{"compound": "amorphous In-Ga-O with In:Ga = 1:5", "system": "Ga atom (bonded to 5 O at 1.87 to 2.13 Å), non-defective cell, melt-quench realization 5", "method": "r2SCAN with semicore states", "remark": "such values missed their lab check; a learned potential made the glass", "⁷¹Ga quadrupolar coupling constant C_Q [MHz]": -12.6}
{"compound": "vitreous WO₃", "system": "reaction W-O + HCl → W-Cl + H-O of one molecule with one W-O bond, site selected as typical, W–O distance 1.93 Å, first shell of 6 O for the attacked W and 2 W for the leaving O, W–O–W = 109°", "method": "r2SCAN+rVV10", "remark": "this method missed its lab check on reaction energies; a learned potential made the glass; its cells are open ones, with large voids; the search is unsure in glasses with a metal; the attacked bond doesn't fully break", "E(product) − E(empty glass) − E(free molecule) [eV]": 0.00}
{"compound": "quartz-type germanium dioxide", "system": "Pb-for-Ge substitution (PbGe)", "method": "r²SCAN", "number of unpaired electrons per defect of charge +1": 1, "number of unpaired electrons per defect of charge 0": 0.0, "number of unpaired electrons per defect of charge -2": 0.0}
{"compound": "Ge(110), with one H on each top Ge atom", "system": "etch step (*Ge)(*GeH)2Ge• + ClF3(g) → (*Ge)(*GeH)2GeF + ClF2(g) (the dangling bond taking F from ClF3), 1.36 nm² cell", "method": "HSE06-D3(BJ)//r2SCAN+rVV10", "remark": "its k-points omit Γ, so the gap may be too wide", "calculated pre-reaction bandgap of the thin slab with surface states [eV]": 1.14, "highest occupied level of the slab relative to the vacuum level before reaction [eV]": -5.04, "position of the slab's lowest empty level prior to reaction, with the vacuum level set to zero [eV]": -3.90}